DFT results

Within r2SCAN, the lanthanum ytterbium oxide (100) surface (Pnma) (thickness t = 9.0 Å) (remark: doubtful) is found to have a calculated band gap of 0.00 eV. Within PBEsol, Ba$_{2}$SrAu$_{2}$Zn$_{2}$As$_{4}$ (C2/m) is found to have a calculated band gap of 0.00 eV. In$_{5}$Cl$_{3}$I$_{2}$ (C2/m) was studied in HSE06, where its calculated band gap equals 1.86 eV. the double perovskite CaHe$_{2}$ZrF$_{6}$ (110) surface (thickness t = 9.0 Å) was studied in HSE06, where its calculated band gap equals 7.22 eV.